Computed values

r2SCAN+D3(BJ) run on rhombohedral Ba3Ta2O8 (space group R-3m, #166), Zr_{Ta} center, 1 in 4 finished: net spin moment of the cell = 1 μB, largest spin moment on one atom = 0.228 μB
r2SCAN+D3(BJ) run on tetragonal ScGe2TaO8 (space group I-4m2, #119), N_{O} center (site 1 of 2), 1 in 32 finished: net spin moment of the cell = 1 μB, largest spin moment on one atom = 0.639 μB
vdW-DF run on 6H-ZnS (space group P63mc), B substituting for Zn (site 2 of 3), 1 in 18 (remark: doubtful) finished: net spin moment of the cell = 0.368 μB, largest spin moment on one atom = 0.068 μB
DFT-r2SCAN run on 2H-barium nickelate, Zn_{Ni} center, 1 in 6 finished: net spin moment of the cell = 2 μB, largest spin moment on one atom = 0.268 μB
DFT (LDA) run on rhombohedral thallium tin trichloride (space group R3c, #161), Bi_{Sn} center, 1 in 6 (remark: doubtful: the moment doesn't fit the electron count, so bands are partly filled on this k-mesh) finished: net spin moment of the cell = 0.556 μB, largest spin moment on one atom = 0.351 μB
DFT (LDA) run on beta′-molybdenum trioxide (space group P2_1/c, #14), Ru_{Mo} center (site 2 of 2), 1 in 8 (remark: doubtful: the moment doesn't fit the electron count, so bands are partly filled on this k-mesh) finished: net spin moment of the cell = 1.627 μB, largest spin moment on one atom = 0.755 μB
GAM run on ilmenite cadmium metastannate, Gd_{Cd} center, 1 in 8 (remark: doubtful) finished: net spin moment of the cell = 6.957 μB, largest spin moment on one atom = 6.692 μB
r2SCAN+rVV10 run on delafossite ScCuO2 (space group R-3m, #166), Cd_{Cu} center, 1 in 7 (remark: doubtful) finished: net spin moment of the cell = 0.482 μB, largest spin moment on one atom = 0.055 μB
DFT-r2SCAN run on tetragonal CrMn2Pt (space group P4/mmm, #123), O_{i}⁰ center, 32-atom cell (remark: doubtful: the cell may not be fully relaxed) finished: net spin moment of the cell = 90.37 μB
r2SCAN+rVV10 run on monoclinic MgZn5S5Se (space group Cm, #8), v_{Zn}⁰ center (site 1 of 5), 36-atom cell finished: net spin moment of the cell = 1.921 μB, largest spin moment on one atom = 0.302 μB
r2SCAN+rVV10 run on delafossite copper aluminum oxide (space group R-3m, #166), Se_{Al} center, 1 in 7 finished: net spin moment of the cell = 1 μB, largest spin moment on one atom = 0.359 μB
DFT-r2SCAN run on BaSrPt (space group F-43m), Al substituting for Pt, 1 in 8 (remark: doubtful: the moment doesn't fit the electron count, so bands are partly filled on this k-mesh) finished: net spin moment of the cell = 1.751 μB, largest spin moment on one atom = 0.326 μB
DFT-PBEsol run on hexagonal close-packed nickel, Si_{Ni} center, 1 in 36 (remark: doubtful) finished: net spin moment of the cell = 20.12 μB
DFT-r2SCAN run on Ba4GeTeI2 (space group P2/m), neutral Ge-on-Te antisite, 32-atom cell finished: net spin moment of the cell = 2 μB, largest spin moment on one atom = 0.381 μB
HSE06+D3(BJ) run on HfZrS2Se2 (space group P2/m), Bi substituting for Se (next to 3 Zr), 1 in 8 (remark: doubtful) finished: net spin moment of the cell = 0.500 μB, largest spin moment on one atom = 0.136 μB
DFT-r2SCAN run on KFeMo2O8 (space group P-3m1), neutral O vacancy (1-fold site), 36-atom cell (remark: doubtful) finished: net spin moment of the cell = 13 μB
DFT (LDA) run on Rb3PoH (space group R-3m), neutral Rb interstitial, 35-atom cell (remark: doubtful) finished: net spin moment of the cell = 0.250 μB, largest spin moment on one atom = 0.065 μB
rMS-RPBEl run on tetragonal Rb2TeCl2Br4 (space group I4/m, #87), Sb_{Te} center, 1 in 4 finished: net spin moment of the cell = 1 μB, largest spin moment on one atom = 0.185 μB
DFT-PBEsol run on B20 ruthenium monosilicide, Co_{Si} center, 1 in 16 (remark: doubtful: the moment doesn't fit the electron count, so bands are partly filled on this k-mesh) finished: net spin moment of the cell = 1.964 μB, largest spin moment on one atom = 1.471 μB
r2SCAN+rVV10 run on rhombohedral CaGa2As2O7 (space group R32, #155), F_{O} center (2-fold site), 1 in 21 finished: net spin moment of the cell = 1 μB, largest spin moment on one atom = 0.043 μB
rVV10 run on 4Hb-tantalum disulfide, Ni_{Ta} center (site 1 of 2), 8.33% Ni (remark: doubtful) finished: net spin moment of the cell = 0.747 μB
AM05 run on rhombohedral Al5PSb4 (space group R3m, #160), Pb_{Al} center (site 1 of 5), 1 in 20 (remark: doubtful: the moment doesn't fit the electron count, so bands are partly filled on this k-mesh) finished: net spin moment of the cell = 0.517 μB, largest spin moment on one atom = 0.066 μB
PBEsol+SOC run on rhombohedral Na2AgTlF6 (space group R3, #146), v_{Tl}⁰ center, 40-atom cell finished: net spin moment of the cell = 2.97 μB, largest spin moment on one atom = 0.534 μB, largest orbital moment on one atom, in size = 0.105 μB
r2SCAN+D3(BJ)-ATM run on monoclinic GaTe (space group C2/m), Hg substituting for Ga (site 1 of 3), 5.56% Hg (remark: doubtful) finished: net spin moment of the cell = 0.250 μB, largest spin moment on one atom = 0.031 μB
HSE06+D3(BJ) run on trigonal Hf3Zr2SSe9 (space group P3m1, #156), Bi_{Se} center (site 1 of 9), 1 in 36 (remark: doubtful) finished: net spin moment of the cell = 0.000 μB, largest spin moment on one atom = 0.000 μB
DFT-PBEsol run on GeC (space group P3m1), Sb substituting for Ge (site 5 of 5), 20% Sb finished: net spin moment of the cell = 0.982 μB, largest spin moment on one atom = 0.223 μB
DFT-PBEsol run on zinc-blende indium arsenide (space group F-43m, #216), Nb_{In} center, 12.5% Nb (remark: doubtful: the moment doesn't fit the electron count, so bands are partly filled on this k-mesh) finished: net spin moment of the cell = 1.781 μB, largest spin moment on one atom = 1.007 μB
DFT-r2SCAN run on orthorhombic Ba2Sc2O5 (space group Pbam, #55), P_{O} center (site 2 of 3), 1 in 20 finished: net spin moment of the cell = 1 μB, largest spin moment on one atom = 0.503 μB
r2SCAN+rVV10 run on Cu6MnWSe8 (space group P-4m2), neutral Se vacancy (next to 3 Cu and 1 Mn), 32-atom cell finished: net spin moment of the cell = 8 μB, largest spin moment on one atom = 4.164 μB
rVV10 run on monoclinic MoVPt2Se8 (space group P2, #3), Va_{Pt}⁰ center (site 1 of 2), 24-atom cell finished: net spin moment of the cell = 0.000 μB, largest spin moment on one atom = 0.000 μB
DFT-HSE06 run on rhombohedral Li8IrO6 (space group R-3, #148), Pb_{Li} center (4-fold site), 12.5% Pb finished: net spin moment of the cell = 0.000 μB, largest spin moment on one atom = 0.000 μB
DFT-PBEsol run on tetragonal Li2VF6 (space group P4_2/mnm, #136), Pb_{Li} center, 1 in 8 finished: net spin moment of the cell = 5 μB, largest spin moment on one atom = 1.097 μB